Computed values

Q: What does GW (G0W0 from HSE06) give for ordered Sc0.5In0.5N (R3m, No. 160) (+0.75% strain applied along the [0001] axis)?
A: The theoretical smallest direct gap is 2.441 eV.

Q: What does HSE06 hybrid DFT give for AgZn2InSe4 (I-42m, No. 121) (constrained to the AgZn2InS4 lattice)?
A: The theoretical smallest direct gap is 1.893 eV.

Task: estimate the Hartree-Fock result for magnesium germanium diarsenide (MgGeAs2) (I-42d, No. 122).
Answer: theoretical smallest direct gap 7.051 eV

Q: What does r2SCANh give for Ba2TlTaO6 (Fm-3m, No. 225) (-1.6% strain applied along the [001] axis)?
A: The theoretical smallest direct gap is 4.105 eV, the energy relative to the unstrained cell is 2.442 meV/atom and the uniaxial stress, positive in tension is -3.061 GPa.